formula & space group & theory & result \\
\hline
Ga$_2$RhY & No. 63 & PET-OMAD, quasi-harmonic to first order, on a structure that the potential relaxed and DFT didn't & average linear thermal expansion coefficient at 300 K (machine-learning potential) 12.2 10⁻⁶/K; Grüneisen γ (300 K, ML potential) 1.55; thermal pressure coefficient at 300 K from a machine-learning potential 3.49 MPa/K; linear thermal expansion coefficient along the a axis at 300 K from a machine-learning potential -4.4 10⁻⁶/K; coefficient of thermal expansion in the b direction at 300 K calculated with a machine learning interatomic potential 8.4 10⁻⁶/K; thermal expansion coefficient along the c axis at 300 K from a machine-learned potential 32.4 10⁻⁶/K \\
Ti2MoCd & P4/mmm & r²SCAN+rVV10 & crystal density 7.41 g/cc; decomposition energy (negative if stable) -24 meV atom⁻¹; E$_{coh}$ 4.42 eV atom⁻¹; density of states at the Fermi level 0.79 per eV per atom \\